[HSE06] AlNi6Te2 (space group #8), neutral missing Te atom (8-fold site), calculated in a cell of 36 atoms: density of states within about 0.4 eV of the Fermi level = 0.493 states/eV per atom
[r²SCAN+D3(BJ)-ATM] C54 TiSi2 (space group Fddd), Ir substituting for Si, 1 in 24: density of states within about 0.4 eV of the Fermi level = 0.396 states/eV per atom
[PBEsol] Ti8C3N2 (space group C2/m): density of states within about 0.4 eV of the Fermi level = 0.466 states/eV per atom
[r²SCAN+SOC] Ga9Zr2Y (space group #123), neutral interstitial C, calculated in a cell of 24 atoms: density of states within about 0.4 eV of the Fermi level = 0.352 states/eV per atom
[r2SCAN] Co2Ge3Sn (space group #39): density of states within about 0.4 eV of the Fermi level = 0.471 states/eV per atom
[LDA] GaAlNi12Fe2 (space group #139): density of states within about 0.4 eV of the Fermi level = 0.861 states/eV per atom, spin polarisation near the Fermi level = -29.04 %, largest spin moment on one atom = 2.726 μB
[HSE06] Ag5In3 (space group #38): density of states within about 0.4 eV of the Fermi level = 0.248 states/eV per atom, energy of mixing from Ag and In in the P63/mmc structure = -61.67 meV/atom
[PBEsol] AlNb4C3 MAX phase, substitutional Cd impurity at the Nb site (3-fold site), 12.5% Cd substitution: density of states within about 0.4 eV of the Fermi level = 0.329 states/eV per atom
[HSE06] AlPt6Ta (space group #123): density of states within about 0.4 eV of the Fermi level = 0.170 states/eV per atom
[r²SCAN+SOC] Au2VNb2 (space group #139): density of states within about 0.4 eV of the Fermi level = 0.705 states/eV per atom
[r²SCAN+rVV10] bcc V, Sc at a substitutional site, 1 of 32 replaced: density of states within about 0.4 eV of the Fermi level = 1.571 states/eV per atom
[r2SCAN] AgAl7 (space group Fm-3m), Zn substituting for Al (next to 2 Ag and 10 Al), 1 in 28: density of states within about 0.4 eV of the Fermi level = 0.343 states/eV per atom
[r2SCAN] Ir3Cr (space group #194): density of states within about 0.4 eV of the Fermi level = 0.729 states/eV per atom, spin polarisation near the Fermi level = 36.27 %, largest spin moment on one atom = 1.987 μB
[LDA (VWN)] Co7Rh3 (space group #187), substitutional Ni impurity at the Rh site (site 1 of 2), 16.7% Ni substitution: density of states within about 0.4 eV of the Fermi level = 1.241 states/eV per atom, spin polarisation near the Fermi level = -14.06 %, net spin moment of the cell = 25.98 μB, largest spin moment on one atom = 1.716 μB
[PBEsol] Co3CrTa2 (space group #166), substitutional Mn impurity at the Co site, 1 of 12 replaced: density of states within about 0.4 eV of the Fermi level = 1.210 states/eV per atom
[HSE06] Cu3RhZr4 (space group #166): density of states within about 0.4 eV of the Fermi level = 0.654 states/eV per atom
[optPBE-vdW] Al3La9O2 (space group #164): density of states within about 0.4 eV of the Fermi level = 0.999 states/eV per atom
[r²SCAN+D3(BJ)-ATM] Al2AuZr2 (space group #12), substitutional Cd impurity at the Au site, 1 of 6 replaced: density of states within about 0.4 eV of the Fermi level = 0.545 states/eV per atom
[r²SCAN+SOC] Co5LaP3 (space group #63): density of states within about 0.4 eV of the Fermi level = 0.660 states/eV per atom
[v2-sregTM] Mo3TiSi2C6 (space group #156), substitutional Zr impurity at the Ti site, 1 of 4 replaced: density of states within about 0.4 eV of the Fermi level = 0.408 states/eV per atom
[PBEsol] La3GeSe2 (space group #12), substitutional Sb impurity at the Ge site, 1 of 5 replaced: density of states within about 0.4 eV of the Fermi level = 0.406 states/eV per atom
[r²SCAN+rVV10] NiZr5Sb3 (space group #193), substitutional Zn impurity at the Ni site, 1 of 4 replaced: density of states within about 0.4 eV of the Fermi level = 0.575 states/eV per atom
[HSE06+D3(BJ)] TiZr2HfTe8 (space group #10): density of states within about 0.4 eV of the Fermi level = 0.214 states/eV per atom
[LDA] fluorite-type PtSn2 (space group Fm-3m): density of states within about 0.4 eV of the Fermi level = 0.381 states/eV per atom
[HSEsol] Ba5Al5Sn (space group P-6m2) (remark: doubtful): density of states within about 0.4 eV of the Fermi level = 0.298 states/eV per atom
[rSCAN] SnGe (space group #160), neutral missing Ge atom (site 1 of 4), calculated in a cell of 32 atoms: density of states within about 0.4 eV of the Fermi level = 0.165 states/eV per atom
[optB86b-vdW] FeN2 (space group #58): density of states within about 0.4 eV of the Fermi level = 0.897 states/eV per atom
[PBEsol] Cu3Au-type Ni3Pt, substitutional Ca impurity at the Ni site, 1 of 24 replaced: density of states within about 0.4 eV of the Fermi level = 1.474 states/eV per atom, spin polarisation near the Fermi level = -50.61 %, largest spin moment on one atom = 0.793 μB
[PBEsol] InCuCoSc (space group #216), neutral missing Cu atom, calculated in a cell of 32 atoms: density of states within about 0.4 eV of the Fermi level = 0.750 states/eV per atom
[HSE06] Ca5Ge3H (space group #140), neutral missing Ge atom (9-fold site), calculated in a cell of 36 atoms: density of states within about 0.4 eV of the Fermi level = 0.334 states/eV per atom
[PBEsol] Sn2HgPbSe4 (space group #66): density of states within about 0.4 eV of the Fermi level = 0.289 states/eV per atom
[LDA+SOC] Al3N2As (space group #186): density of states within about 0.4 eV of the Fermi level = 0.154 states/eV per atom